| Crystal | Space group | Case | Functional | Remark | Result |
|---|---|---|---|---|---|
| non-crystalline InGaZnO4 formed by cooling at 270 kelvin per picosecond | - | In atom (with a share of the trapped electrons; neighbours O at 2.12, 2.13, 2.14 and 2.18 Å; nearest metal In at 3.08 Å; 1.67 Å from the defect) at an O vacancy (charge 0; the missing O was bonded to 2 In and 1 Ga; nearest metals In at 1.7 Å, In at 1.8 Å, Ga at 2.4 Å, Ga at 3.5 Å and In at 3.7 Å) | LAK on r2SCAN geometries | such values missed their lab check, which had only other elements; a learned potential made the glass; includes a lasting rearrangement of the glass | quadrupole coupling constant C_Q of ¹¹⁵In 135 MHz; quadrupolar asymmetry parameter ηQ 0.33 |
| Ru at the Σ13 (431) symmetric tilt grain boundary about [-111] in bcc Mo | - | area per solute atom of 1.01 nm² | RPBE | the same calculation in r2SCAN missed its lab check | segregation energy at the most stable site, relative to a substitutional site in bulk Mo (negative = favorable segregation) -0.81 eV |
| α-cristobalite SiO2(101) with 4.9 Q3 silanols per nm² | - | etch step (*O)3Si(OH) + HI(g) → (*O)3SiI + H2O(g) (HI replacing OH), 1.63 nm^2 surface supercell | RPBE//r2SCAN+rVV10 | not checked against measurements | initial-state adsorption energy E_ads (negative values indicate binding) 0.00 eV; reaction energy from the separated reactants to the separated products 0.40 eV; energy of reaction at the most favorable site found, from isolated reactants to desorbed products 0.37 eV; reaction energy from the separated reactants to the adsorbed products, before desorption 0.13 eV; reaction energy of the product desorption step 0.26 eV |
| bixbyite indium oxide | - | Ti–O defect pair (Ti_In–O_i), charge 0, spin 1/2, on the In site with 6 O at a mean 2.19 Å, about C1 symmetry, nucleus: In with 6 O at 2.12 to 2.27 Å, 2.64 Å from the atom with the most spin | r2SCAN on HSE06 geometries | this charge is never the stable one; the isotropic part lacks core polarization | Fermi contact hyperfine parameter a of ¹¹⁵In -65.4 MHz; anisotropic ¹¹⁵In hyperfine interaction constant b (A∥ = a + 2b) 1.65 MHz |
| gas-phase reaction Ta(tBu)Cl4 → TaCl4 + tBu | - | - | a collision-limit estimate on CCSD(T)//PBE0-D3(BJ) | not checked against measurements | log₁₀ of the upper-bound high-pressure-limit rate coefficient in s⁻¹ at 200 °C -0.8; log₁₀ of the upper-bound high-pressure-limit rate coefficient in s⁻¹ at 300 °C 2.7; log₁₀ of the upper-bound high-pressure-limit rate coefficient in s⁻¹ at 400 °C 5.2 |
| amorphous Al2O3 with 7.2 OH per nm² | - | GeH4 adsorbed, 1.11 nm² cell | optB88-vdW//r2SCAN+rVV10 | not checked against measurements; includes a surface proton's move; one patch of a glass that a learned potential made; the slab has a lower form | adsorption energy for molecular (undissociated) adsorption, negative if favorable -0.45 eV |
| near-interfacial regular In-O bond in model 2 of the amorphous SiO2/InGaZnO4 stack, both layers being amorphous | - | 0.4 Å into the amorphous SiO2 from interface 1, total charge 0, reaction: In-O + H2O → In-OH + H-O | r2SCAN+rVV10 | one path at one site in one model; the bonds that change differ from those named; an end point may not be fully relaxed; the start differs between HSE06 and r2SCAN; not checked against measurements | forward reaction barrier 1.45 eV |
| clean TiN(100) surface | - | reaction RuO4 → RuO3* + O* at a full inhibitor layer of N,N-dimethylaniline (bound by PhNMe2 → C8H10N* + ½ H2; 2.2 per nm²), less one molecule per cell,, supercell area 1.78 nm², p_gas = 10 Pa | transition-state theory on rev-vdW-DF2//r2SCAN+rVV10 | not checked against measurements; from a constrained structure, not a true saddle; its electronic state is in doubt; other bonds change too; with estimated vibrations | log10(k_−1/s⁻¹) for the reverse step at 250 °C 7.1 |
| the reaction Ti(CH3)2(Cp)* → Ti(CH3)2* + (Cp)* on Si-terminated C54-TiSi2(111) | - | - | r2SCAN+rVV10//rev-vdW-DF2 | the same calculation in rev-vdW-DF2 missed its lab check; the path may rise further; only an estimate, as no saddle converged | barrier height from the adsorbed reactant to the transition state 1.19 eV |
| gas-phase fragmentation [Te(CF3)]⁻ → [CF3]⁻ + Te | - | - | ωB97M-V//ωB97X-D3(BJ) | not checked against measurements | D(0 K) 2.97 eV |
| diffusion of the Al vacancy along the Σ3 (111)[1-10] symmetric tilt grain boundary in CsCl-type RhAl | - | - | RPBE | not checked against measurements | E_segr vs the same defect in bulk RhAl (<0 = bound) -0.69 eV |
| AlAs | F-43m | interstitial Cu at the intrinsic stacking fault on (111), charge +1 | r2SCAN | not checked against measurements | minimum segregation energy over sites in the planar fault, for the side of the polar fault on which the defect has the lower energy, negative if bound to the fault 0.077 eV; dopant segregation energy at the most favorable site near the fault, taken from the side of the polar fault with the lower dopant energy, negative values meaning segregation is favored -0.004 eV |
| the aqueous conversion of [Fe(C4H5NO4)(H2O)3]⁺ (octahedral, sextet, ligand bound by 1 amine N and 2 carboxyl O) to [Fe(C4H6NO4)(OH)(H2O)2]⁺ (octahedral, sextet, ligand bound by 1 amine N and 2 carboxyl O, protonated at carboxyl O) | - | balanced by liquid water; ligand, in any protonation state: L-aspartate | r2SCAN-D4/SMD//B3LYP-D4 with no outer waters | not checked against measurements | standard Gibbs energy change (ΔG°, 25 °C) 11.2 kJ/mol |
| cluster of 5 Co atoms on Ir(111) | - | minimum-energy surface-parallel geometry | r2SCAN+rVV10 | - | minimum Co–Co distance within the cluster 2.50 Å; shortest distance to a surface Ir atom 2.45 Å; qB(cluster) 1.47 e; cluster net spin magnetic moment from Hirshfeld analysis 11.1 μB; energy to detach the cluster from the support with its shape held frozen (positive if bound) 12.87 eV |
| oxygen vacancy (V_O) close to the interface between amorphous Al2O3 and amorphous In3GaZn2O8 | - | site in the amorphous Al2O3 film, 1.4 Å off interface 2, CN = 3 (Al), electron chemical potential at the a-In3GaZn2O8 VBM, with respect to O2 molecules | HISS | one site in one model; includes a wider rearrangement of the stack; not converged with the cell's size; not checked against measurements | defect formation energy in charge state +1 3.71 eV |
| HfZrO4 | Pc | Y on Zr's site next to interstitial H, polar orthorhombic phase, Hf and Zr in alternate (001) planes, charge 0, C1 symmetry, local vibrational mode: the highest of 3, mainly a stretch of O-H | PBEsol at r2SCAN's lattice | - | harmonic frequency ω 3372 1/cm |
| elementary step TiCl4* + AlH2* → AlH2Cl* + TiCl3* on the Al-terminated (110) surface of γ-TiAl | - | - | harmonic transition-state theory on r2SCAN+rVV10//rev-vdW-DF2 | the same calculation in rev-vdW-DF2 missed its lab check on barriers; the slab's lower magnetic state isn't used | base-10 logarithm of the per-site forward rate constant in s⁻¹ at 200 °C and unit coverages 8.6; base-10 logarithm of the per-site forward rate constant in s⁻¹ at 300 °C and unit coverages 9.4; base-10 logarithm of the per-site forward rate constant in s⁻¹ at 400 °C and unit coverages 9.9 |
| monoclinic hafnium oxide | #14 | F–vacancy defect pair (F_O–Vac_O), charge 0, spin 1/2, on the O site with 4 Hf at a mean 2.20 Å and the O site with 3 Hf at a mean 2.08 Å, about C1 symmetry, nucleus: Hf with 6 O at 2.04 to 2.25 Å, 3.29 Å from the atom with the most spin | HSE06 | hardly checked against measurements for such a metal; the orbital term is left out, and may be large; the isotropic part lacks core polarization | ¹⁷⁷Hf A-tensor eigenvalue of smallest magnitude 37.9 MHz; intermediate-magnitude principal value of the ¹⁷⁷Hf hyperfine tensor 41.0 MHz; hafnium-177 hyperfine interaction tensor eigenvalue farthest from zero 53.9 MHz |
| 4H-silicon carbide | #186 | B–F defect pair (B_C–F_C), 4H polytype, charge +1, spin 1/2, on the quasi-cubic site of C and the quasi-cubic site of C, about C1 symmetry, nucleus: Si with 3 C at 1.89 to 1.90 Å and 1 B at 1.96 Å, 6.32 Å from the atom with the most spin | HSE06 | this charge is never the stable one; the isotropic part lacks core polarization | ²⁹Si HFC Axx (principal value of smallest magnitude) -23.8 MHz; ²⁹Si hyperfine parameter A2 (principal values ordered by magnitude) -24.4 MHz; silicon-29 hyperfine interaction along the principal axis of strongest coupling -29.2 MHz |
| free-standing (111) slab of polar orthorhombic (Pca21) ZrO2 with 3 cation layers | - | polar c axis, 4 O replaced with F (2 F per O) on each face of a 46 Å² surface cell | r2SCAN on r2SCAN+rVV10 geometries | not checked against measurements | parent bulk phase energy with the monoclinic (P21/c) bulk set to zero 50.0 meV per cation |
| interstitial oxygen in amorphous indium gallium zinc oxide (In:Ga:Zn = 1:4:1) | - | at a site where it rests at charge 0 as a peroxide ion, with O bonded to Ga at 2.06 Å, In at 2.26 Å, Zn at 2.29 Å, and O bonded to Ga at 1.97 Å, In at 2.17 Å, Fermi level at the conduction band minimum, against ½O2 | HISS | a learned potential made the glass; not checked against measurements, and a related check on crystals missed; a single hole may be bound too weakly; one site in one model | formation energy in charge state -1 0.42 eV |
| a 6-atom Pd cluster on W(110) | - | lowest form found, unreacted with the surface | r2SCAN+rVV10 | this method missed its lab check; this method wrongly makes the bulk metal magnetic | formation energy per atom relative to the bulk metal -0.73 eV |
| an isolated pair of neutral Ca and Cs atoms | - | lowest electronic state found, positive if the Cs end is positive | scalar-relativistic r2SCAN | - | dipole moment at a separation of 1.2 Å 1.06 D; dipole moment at a separation of 1.3 Å -0.43 D; dipole moment at a separation of 1.4 Å -0.29 D; dipole moment at a separation of 1.5 Å -0.69 D; dipole moment at a separation of 1.6 Å -0.03 D; dipole moment at a separation of 1.8 Å 0.97 D |
| bcc Mo(211) under a thin melt-quenched SiO2 layer deposited with about 4 extra O atoms per nm² | - | layer atom density 43 per nm², sample mean (N = 2), simulation cell area 146 Å² | r2SCAN + Boltzmann transport | this method missed its lab check; a learned potential made the layer | degree of diffuse electron scattering, 1 - p (0 when purely specular) 0.733; excess resistivity × film thickness per surface, thick-film limit, mean over current directions 8.41 μΩ cm nm; one surface's contribution to (ρ − ρ0)d in a thick film with current along [1-1-1] 7.42 μΩ cm nm; one surface's contribution to (ρ − ρ0)d in a thick film with current along [01-1] 9.39 μΩ cm nm |